Computed values

When trigonal Ga2AlP3 (P3m1) (cell parameters taken from Ga2AlAs3) is calculated with GGA-PBE, the hole mass (harmonic mean over directions) is 0.191 m_e. When tetragonal WMoAgAl5 (P4/mmm) (+3.6% (100) biaxial strain, out-of-plane dimension fixed) is calculated with LAK, the computed band gap is 0.00 eV. When orthorhombic Hf3Ni2Si3 (Cmcm) (+1.5% (001) biaxial strain, out-of-plane dimension fixed) is calculated with PET-OMat-S (machine-learned potential), the energy relative to the unstrained cell is 8.030 meV/atom and the mean in-plane stress, positive in tension is 5.407 GPa. When monoclinic Fe7Ni (C2/m) (+2% biaxial strain parallel to (001)) is calculated with GGA-PBE, the net magnetic moment is 2.12 μB per atom.